First-principles data

According to DLPNO-CCSD(T)/CBS//B3LYP-D4 plus ωB97M-V/SMD solvation, the aqueous cleavage of the Si-O bond of Si(NH2)(OH)2-OSiH3 (a cluster model of silicon oxynitride) by HO2⁻ (keeping its O-O bond) (3 further explicit waters, etchant at 1 mol/L, associative path) (remark: this method missed its lab check) has a largest free energy barrier at 25 °C measured from the reactants or any preceding minimum of 47.9 kJ mol⁻¹ and a log10 of the pseudo-first-order Eyring rate constant per bond in s⁻¹ at 25 °C and 1 mol/L etchant of 4.4.
According to ωB97M-V/C-PCM//B3LYP-D4, the aqueous cleavage of the Si-N bond of Si(NH2)3-NH2 (a cluster model of silicon nitride) by F⁻ (6 further explicit waters, etchant at 1 mol/L, associative path) (remark: this method missed its lab check; ωB97M-V's Si-N barriers are far below those from measured etch rates) has a largest free energy barrier at 25 °C measured from the reactants or any preceding minimum of 60.2 kJ mol⁻¹ and a log10 of the pseudo-first-order Eyring rate constant per bond in s⁻¹ at 25 °C and 1 mol/L etchant of 2.2.
According to DLPNO-CCSD(T)/CBS//B3LYP-D4 plus ωB97M-V/SMD solvation, the breaking of the Si-C bond by H2O attack on Si(OH)3-CH3 (a molecular model of low-k organosilicate) in aqueous media (pure water, 2 explicit water molecules added, direct reaction, no adduct formed) (remark: this method missed its lab check) has a largest free energy barrier at 25 °C measured from the reactants or any preceding minimum of 229.5 kJ mol⁻¹ and a log₁₀(k_TST/s⁻¹) per bond (pure H₂O, 25 °C) of -27.4.
According to LC-ωPBE-D3(BJ)/SMD//B3LYP-D4, the aqueous cleavage of the Si-N bond of Si(OH)3-N(CH3)SiH3 (a cluster model of SiCN) by acid hydrolysis with H3O⁺ (3 further explicit waters, etchant at 1 mol/L, associative path) (remark: this method missed its lab check; ωB97M-V's Si-N barriers are far below those from measured etch rates) has a largest free energy barrier at 25 °C measured from the reactants or any preceding minimum of 36.2 kJ mol⁻¹ and a log10 of the pseudo-first-order Eyring rate constant per bond in s⁻¹ at 25 °C and 1 mol/L etchant of 6.5.